Calculated properties

compound; case; method; remark; ΔG at 25 °C from the lower to the upper of the two points defining the ωB97M-V barrier [kJ/mol]
the aqueous cleavage of the Al-N bond of Al(OH)2(H2O)-NHAl(OH)2(H2O) (a cluster model of AlN) by H2O2 (keeping its O-O bond); 3 further explicit waters, etchant at 1 mol/L, a path on which the metal first binds the new group; B3LYP-D4/C-PCM; "this method missed its lab check; the metal has fewer neighbors than in many solids, so may react far more easily than its film; the metal may hold too few waters; ωB97M-V's barriers on metals are below measured ones; forms with a further bridge, which can be much lower, were left out"; 68.3
Si-Si cleavage by HF2⁻(aq) in SiGe modeled as the SiH(GeH3)2-SiH3 cluster; 3 further explicit waters, etchant at 1 mol/L, associative path; B3LYP-D4/C-PCM; this method missed its lab check; 131.0